{"formula": "trigonal ordered In0.5Ga1.5BN3", "sg": "#156", "xc": "optB88-vdW", "directionally averaged hole effective mass (harmonic mean) [mₑ]": 0.648}
{"formula": "hexagonal GeSb2Te4", "sg": "R-3m", "xc": "r²SCAN+rVV10", "directionally averaged hole effective mass (harmonic mean) [mₑ]": 0.086}